{"compound": "bare monoclinic HfO2(001)", "system": "F atom (bonded to 2 Hf of the surface; F-surface Hf 2.11 to 2.12 Å) of reacted hexafluorobutadiene (split into C4F4 (on Hf and O) and 2 × F (on Hf)), coverage 0.95 per nm²", "method": "r2SCAN ΔSCF on r2SCAN+rVV10 geometries", "remark": "its lab check passed, but had no case like this; the surface is metastable, as it has a lower form; other products may be lower", "BE(F 1s) relative to E_vac of the surface prior to adsorption (single-line experimental calibration) [eV]": 690.73}
{"compound": "α-cristobalite SiO2(101) with 4.9 Si-CH3 per nm²", "system": "etch step (*O)3Si(CH3) + HF(g) + H2O(g) → (*O)3SiF + CH4(g) + H2O(g) (HF replacing CH3, with H2O as the proton's relay), 1.63 nm² cell", "method": "rev-vdW-DF2//r2SCAN+rVV10", "remark": "r2SCAN+rVV10 missed its lab check on barriers", "energy barrier from the adsorbed reactants to the transition state [eV]": 1.99, "transition-state energy minus the sum of the isolated reactant energies [eV]": 1.12, "transition-state energy relative to the adsorbed products [eV]": 3.02}